First-principles data

Compound  Space group  System  Theory  Remark  ΔE_f [eV atom⁻¹]
EuMg₅  C2/m  -  PBEsol  -  -0.01
SSeW  C2/m  C2/m order with 65% unlike pairs  PET-OMAD-S+D3(BJ) (machine-learned potential)  -  -0.80
Ti2Cu2Co2ZnAl  P-4m2  -  PBEsol  -  -0.32
CoLa₂Sn  Pnma  -  PBEsol  -  -0.48
AlNi₄Ti₂Zn  P3̄m1  -  r²SCAN-L  -  -0.44
Ag₄In₂Sn  R3̄m  -  rMS-RPBEl  doubtful: it includes the strain energy of another functional's geometry  0.02
C₄TaW₂Zr  C2/m  -  MACE-MPA-0 (machine-learned potential)  -  -0.35
CsHg₂Te₄Tl  I222  -  HSE06  -  -0.45
C₃H₉ClSn  P2₁/m  -  r²SCAN+rVV10+SOC  -  -0.26
Zr4FeNiBi2  Pm  -  r²SCAN  -  -0.31
Hf₂O  P3̄m1  -  RPA@r²SCAN  -  -1.81
BaSrMgGa2Sb4  Cm  -  SevenNet-l3i5 (machine-learned potential)  doubtful: it relaxed to a cell whose proportions differ from the given one's by over 8%  -0.58
Au₂O₃S  P2₁/c  -  SevenNet-0 (machine-learned potential)  doubtful: it relaxed to a cell whose proportions differ from the given one's by over 8%  -0.59
InGeBi  Pnma  -  PBEsol  -  0.14
Mg₃Te₇Zn₄  Cm  -  LDA  doubtful: it includes the strain energy of another functional's geometry  -0.47
Mg6Pd8SbAs  P2/m  -  PBEsol  -  -0.65
Hf₂InV  P4/mmm  -  PBEsol  -  -0.09
Ir₃NiPt₂  C2/m  -  MACE-MPA-0 (machine-learned potential)  -  0.04
GePb₄S₂Se₃  R3m  -  PET-OMat-S (machine-learned potential)  -  -0.47
CuNiTi₄  P4/mmm  -  r²SCAN  -  -0.21
AgBi₂Cu₄Ni₅  Cm  -  HSE06  -  0.14
FeNi₄Pt₂  C2/m  -  PET-OMat-S (machine-learned potential)  -  -0.07
Ti3MoCo4  R-3m  -  MACE-MPA-0 (machine-learned potential)  -  -0.23
NbCu2Co  P4/mmm  -  r²SCAN  -  0.22